With r²SCAN+rVV10, we obtain for the reaction O-MoOCl3* + H2O + H2O → O-MoOCl2(OH)* + HCl + H2O (co-reactant's ligand exchange; following O-H* + MoOCl4 → O-MoOCl3* + HCl; the grafted Mo is bonded to one O of the surface) on α-cristobalite SiO2(101) with 4.9 single silanols per nm² (1.63 nm² cell) (remark: this method missed its lab check on barriers; a lower path may exist; no saddle was found) an E_a from the adsorbed state of 1.82 eV. With HSE06-D3(BJ)//r²SCAN+rVV10 with a ωB97M-V cluster correction, we obtain for the reaction SnCl2(g) → SnCl2* (addition to dangling bonds; the Sn atom bridges the two sites) at two bonded surface atoms (bare Si and bare Si) on otherwise H-covered Si(110) (1.25 nm² cell) (remark: r2SCAN+rVV10 missed its lab check on barriers; a barrierless path may exist; a lower path may exist) an E_a from the adsorbed state of 0.20 eV, a ΔE‡ measured from the infinitely separated reactants of -0.80 eV and a reverse barrier height E_b,rev of 0.30 eV.